First-principles data

Calculations on trigonal Al₂Ir₃Mn (10-10) (space group P-3m1, trigonal) (11.0 Å thick film) with MACE-MPA-0 (machine-learned potential) yield a surface energy of 2.31 J m-2.
Calculations on tetragonal Zn₄Pd₂Y (100) (space group P4₂/mnm, tetragonal) (3.7 Å thick film) with HISS (remark: doubtful: it includes the strain energy of another functional's geometry) yield a surface energy of 1.42 J m-2.
With SCAN+rVV10, we obtain for orthorhombic CsCNSe (100) (space group Pnma, orthorhombic) (4.0 Å thick film) (remark: doubtful: it includes the strain energy of another functional's geometry) a surface energy of 0.17 J m-2.
With r2SCAN, we obtain for tetragonal Co₃Ir₂ (110) (space group I4/mmm, tetragonal) (5.6 Å thick film) (remark: doubtful) a surface energy of 2.77 J m-2.
With HSE12, we obtain for hexagonal RuSrGe₃ (11-20) (space group P6₃/mmc, hexagonal) (12.3 Å thick film) (remark: doubtful: it includes the strain energy of another functional's geometry) a surface energy of 1.26 J m-2.
With HSEsol, we obtain for monoclinic Ti₃Zr₂Ge₄ (010) (space group P2₁/c, monoclinic) (3.4 Å thick film) (remark: doubtful: it includes the strain energy of another functional's geometry) a surface energy of 2.34 J m-2.
With PBEsol, we obtain for monoclinic Ga₂NP (010) (space group Cm, monoclinic) (8.8 Å thick film) a surface energy of 0.66 J m-2.
Calculations on rhombohedral Nb₃N₂ (10-11) (space group R-3c, rhombohedral) (4.3 Å thick film) with HSE06 (remark: doubtful: it includes the strain energy of another functional's geometry) yield a surface energy of 2.42 J m-2.
With HSE06, we obtain for tetragonal Co₂YGe₂ (100) (space group P4/nmm, tetragonal) (6.0 Å thick film) (remark: doubtful: it includes the strain energy of another functional's geometry) a surface energy of 1.69 J m-2.
Calculations on rhombohedral BiYO₃ (0001) (space group R-3, rhombohedral) (19.7 Å thick film) with HSE06 yield a surface energy of 1.11 J m-2.
With PET-OMat-S (machine-learned potential), we obtain for orthorhombic Sn₂AuCu₂Ag (010) (space group Cmcm, orthorhombic) (12.6 Å thick film) a surface energy of 0.54 J m-2.
With HISS, we obtain for tetragonal SnGaAu₄Sb₂ (100) (space group I4/mmm, tetragonal) (11.2 Å thick film) (remark: doubtful: it includes the strain energy of another functional's geometry) a surface energy of 0.36 J m-2.
With N12, we obtain for the (110) surface of RuWO5 (space group Pmma) (4.0 Å film) (remark: doubtful: it includes the strain energy of another functional's geometry) a surface energy of 1.30 J m-2.
Calculations on monoclinic barium titanium oxide (001) (space group C2/m, monoclinic) (6.0 Å thick film) with HISS+SOC (remark: doubtful: it includes the strain energy of another functional's geometry) yield a surface energy of 0.81 J m-2.
With vdW-DF, we obtain for orthorhombic AuRuNb (100) (space group Cmcm, orthorhombic) (9.2 Å thick film) (remark: doubtful: it includes the strain energy of another functional's geometry) a surface energy of 2.00 J m-2.
Calculations on monoclinic V₅Ti (110) (space group C2/m, monoclinic) (14.5 Å thick film) with r²SCAN+rVV10 (remark: doubtful: it includes the strain energy of another functional's geometry) yield a surface energy of 2.83 J m-2.